amorphous InGaZnO4 (cooled at 270 K/ps), O atom (bonded to 2 In and 2 Ga; 2.54 Å from the defect) at an O vacancy holding one H (charge +1; as H on metal; the missing O was bonded to 2 In and 2 Ga; nearest metals Ga at 1.9 Å, In at 2.2 Å, Ga at 2.6 Å, In at 2.8 Å and In at 3.5 Å)
functional: HSE06 on r²SCAN geometries
remark: such values missed their lab check; a learned potential made the glass
quadrupole coupling C_Q of ¹⁷O: 1.76 MHz